First-principles data

| crystal | symmetry | system | functional | remark | result | lab value |
|---|---|---|---|---|---|---|
| Pd2Au7 | P-31m | - | DFT (r2SCAN) | - | total magnetic moment per atom 0.0 μB/atom | - |
| Ca6RuO8 | Fm-3m | - | DFT (r2SCAN) | - | atomic volume 14 Å³ per atom | - |
| Cs3VF8 | P63mc | - | r²SCAN+U, for one domain at 0 K | - | magnitude of d33 along [001] 16.0 pC/N | - |
| Cu2MgSiS4 | I-42m | - | DFT (r2SCAN) | - | theoretical direct gap Eg^dir 2.12 eV | Cu2MgSiS4 (orthorhombic, Pmn21): band gap 3.2 eV |
| Li3Cr2VO6 | C2/m | - | Boltzmann equation in r²SCAN+U | - | κC/(κP + κC) at T = 300 K (r2SCAN+U phonon BTE) 5.32 %; mean relative phonon linewidth at 300 K (BTE, r2SCAN+U) 2.01 % | - |
| Sr3Ga3Ge2TaO14 | P321 | - | hybrid DFT (HSE06) | without LO-TO splitting | highest phonon wavenumber at q = 0 (without LO–TO splitting) 843 1/cm | - |
| YHf2B6 | P6/mmm | - | DFT (r2SCAN) | - | atomic volume 11 Å³ per atom | - |
| Ca2Sn3O8 | C2/m | temperature: 300 | hybrid DFT (HSE06) | - | BTE-predicted c-direction phonon thermal conductivity κph at 300 K in HSE06 12.58 W/m·K | - |
| Mn2Fe3Ge | P63/mmc | - | DFT (r2SCAN) | - | bulk modulus B0 124 GPa | - |
| CaHf3N4 | R-3m | - | DFT (r2SCAN) | - | enthalpy of formation -1.9 eV/atom | - |
| Cs2PaF6 | Cmcm | - | r²SCAN+rVV10 | - | maximum atomic magnetic moment μ_max 0.80 μ_B; saturation magnetisation μ_0M_s 0.00 T; magnetic energy difference ΔE = E_other − EFM (lowest-energy other order) -2 meV per magnetic atom | - |
| Nb4NiBi2 | I4/mcm | - | DFT (r2SCAN) | - | atomic volume 20 Å³ per atom | - |
| Ba2Nb5O9 | P4/mmm | - | DFT (r2SCAN) | - | line resistivity at 8 nm linewidth and 300 K (square cross-section, r2SCAN with any spin-orbit coupling correction) 39.4 micro-ohm cm; r2SCAN Drude scattering time τ of electrons at 300 K, including any SOC correction 21.7 fs; phonon-limited resistivity at 77 K from the Ziman formula (r2SCAN, including any spin-orbit correction) 1.65 micro-ohm cm; r²SCAN intraband plasma frequency with spin-orbit coupling correction, if any 3.08 eV; temperature coefficient of the phonon-limited resistivity at 300 K 0.451 % per K; ratio of worst-direction to best-direction resistivity in r2SCAN, after any SOC correction 6.37 | - |
| TaBe | Cmcm | - | DFT (r2SCAN) | - | elastic shear modulus 101 GPa; elastic modulus (E) 259 GPa | - |
| Mg2InN | P63/mmc | - | DFT (r2SCAN) | - | total magnetic moment per atom 0.0 μB/atom | - |
| Zr3ZnO | Cmcm | - | DFT (r2SCAN) | - | bulk modulus B0 143 GPa | - |
| K2SbAs | P21/c | - | hybrid DFT (HSE06) | - | theoretical Eg 1.2 eV | - |
| AsTeSe3 | P21/m | - | G0W0 from r²SCAN | - | Fermi-level band narrowing in r2SCAN-based single-shot GW -4 %; occupied band width W_occ (G0W0 starting from r²SCAN) 6.25 eV; G0W0 quasiparticle weight at the Fermi level (r2SCAN starting point) 0.683 | - |
| cubic pyrochlore scandium digermanate | - | - | DFT (r2SCAN) | - | atomic volume 10 Å³ per atom | - |
| ordered Sr0.25Ca0.75O | Cmmm | - | DFT (r2SCAN) | - | total magnetic moment per atom 0.0 μB/atom | - |
| ScHf4TaGe4 | P4/m | (1 2 1) surface | DFT (r2SCAN) | - | surface energy 1.8 J/m2 | - |
| LaMoO4 | P21/c | - | hybrid DFT (HSE06) | - | theoretical Eg 1.6 eV | - |
| CaMg3O4 | Pm-3m | - | DFT (r2SCAN) | - | atomic volume 11 Å³ per atom | - |
| La4Mg3Sn | R-3m | - | r²SCAN, with independent particles | - | extinction coefficient k of the film at 193 nm 1.96; film refractive index at 193 nm 0.85; absorber thickness for OD = 3 at λ = 193 nm 58 nm | - |
| ZnHfO3 | R-3 | - | PBE0 | - | theoretical Eg 6.4 eV | - |
| MnCo2Al4 | R-3m | (0001) surface | DFT (r2SCAN) | - | workfunction 4.1 eV | - |
| quadruple perovskite YCu3Cr4O12 | - | - | r²SCAN+U | - | mean linear CTE at 300 K (r2SCAN+U, full QHA) 6.2 ×10⁻⁶ K⁻¹; fraction of the positive contribution to thermal expansion canceled by modes with negative Grüneisen parameters at 300 K (r2SCAN+U) 0.00 % | - |
| Ti2NbPd | Fm-3m | - | DFT (r2SCAN) | - | charge-current spin polarization Pj (majority spin positive) 3 %; ωp,min over all directions 4.41 eV; free-carrier plasma frequency along the direction where it is highest 4.41 eV; bulk resistivity times mean free path, ρ0λ 9.7 10⁻¹⁶ Ω m²; ρλ along the best axis 9.7 10⁻¹⁶ Ω m²; ρλ figure of merit along the least favorable axis 9.7 10⁻¹⁶ Ω m² | - |
| cryolite-type Na3TiF6 | - | - | r²SCAN+U | without LO-TO splitting | highest phonon wavenumber at q = 0 (without LO–TO splitting) 535 1/cm | - |
| Na2AuAs | Cmcm | - | hybrid DFT (HSE06) | - | theoretical direct gap Eg^dir 0.81 eV | - |
| NaIn2Ga | P4/mmm | - | r²SCAN+rVV10, for the best-conducting or the mean polarisation | - | lowest plasmon resonance energy (max-conductivity or avg. polarization) 11.54 eV | - |
| GeSiO4 | I-4 | - | DFT (r2SCAN) | - | enthalpy of formation -2.4 eV/atom | - |